Computed values

pristine RuAl(110), C atom (bonded to 3 H and C) of intact adsorbed EtCOOH, θ = 1.00 nm⁻² / r2SCAN on r2SCAN+rVV10 geometries / Bader effective charge of carbon in the ground state: 0.00 e / q_Bader(C) with the core hole (hole charge included): -1.12 e / increase in the adsorbate's Bader electron population with the core hole (an overestimate of the charge transfer): 0.42
β-Si₃N₄(10-10) with 6.8 HCl/nm² adsorbed on the bare surface, reaction HCl(g) → HCl(surface, split or whole), surface area of 1.32 nm² per cell / HSE06//r2SCAN+rVV10 (remark: not checked against measurements; a rebuilt layer, which a real surface needn't reach) / mean differential reaction energy over the range from zero to this coverage: -2.57 eV / mean reaction energy between 4.5 nm⁻² and this coverage: -0.35 eV